{"compound": "Zr₄MoCu₃", "space_group": "P4/mmm, #123", "method": "r²SCAN", "largest spin magnetic moment in an atom-centered sphere [Bohr magnetons]": 0.43}
{"compound": "BiICl₄", "space_group": "C2/c, #15", "method": "r2SCAN+rVV10", "conduction-band effective mass at 2° from [101] [m0]": 0.59, "m_e* along b [m0]": 4.5, "conduction-band effective mass at 8° from [101̄] [m0]": 12}
{"compound": "NaLi₂CuS₂", "space_group": "Ibam, #72", "method": "r²SCAN", "EFG tensor eigenvalue V_zz for S [×10²¹ V/m²]": 5.06, "S-site field-gradient asymmetry parameter": 0.15, "magnitude of e²qQ/h at the S site [MHz]": 8.48, "frequency of the uppermost S NQR line [MHz]": 4.26}
{"compound": "YPt4Cu", "space_group": "F-43m", "method": "r²SCAN", "Pt–Pt nearest-neighbor distance [Å]": 2.62, "Pt–Cu nearest-neighbor distance [Å]": 3.09, "Y–Pt nearest-neighbor distance [Å]": 3.10}
{"compound": "Ti₃RhPtIn₃", "space_group": "P6̄, #174", "method": "r²SCAN", "magnetic moment per atom [μB/atom]": 0.00}
{"compound": "HfZr₂Ni₄Sb₄", "space_group": "I4̄2m, #121", "method": "r²SCAN", "basal-plane hole effective mass [m0]": 0.58, "hole effective mass along the c axis [m0]": 3.6}
{"compound": "Ca₂PtAg", "space_group": "P2₁/m, #11", "method": "r²SCAN", "PDOS(E_F) of calcium 3d orbitals per eV per atom of Ca": 0.27, "PDOS(E_F) of platinum 5d orbitals per eV per atom of Pt": 0.10, "PDOS(E_F) of silver 4d orbitals per eV per atom of Ag": 0.021}
{"compound": "PdS₂", "space_group": "C2/m, #12", "method": "r2SCAN+rVV10 shifted to the HSE06 gap", "refractive index n along [010] at λ = 589 nm": 3.71, "RI at 589 nm (vibration direction 8° from a)": 3.46, "RI at 589 nm (close to the ab-plane normal)": 5.09}
{"compound": "FeIr5", "space_group": "Amm2", "method": "r²SCAN", "Fe–Ir nearest-neighbor distance [Å]": 2.66, "Ir–Ir nearest-neighbor distance [Å]": 2.67}
{"compound": "KSmSe₂", "space_group": "R3̄m, #166", "method": "HSE06", "remark": "4f levels left out", "theoretical minimum direct band gap [eV]": 3.37}
{"compound": "Rb₂ZnH₄", "space_group": "Pnma, #62", "method": "r2SCAN+SOC", "spin splitting ΔE_VB [meV]": 0.00, "valence-band spin-splitting coefficient α [eV Å]": 0.00, "conduction-band spin splitting [meV]": 0.00, "conduction band spin splitting parameter α_c [eV Å]": 0.00}
{"compound": "Cu₃TiTe₄", "space_group": "P4̄3m, #215", "method": "r2SCAN+rVV10", "Cu–Te nearest-neighbor distance [Å]": 2.57, "Ti–Te nearest-neighbor distance [Å]": 2.64}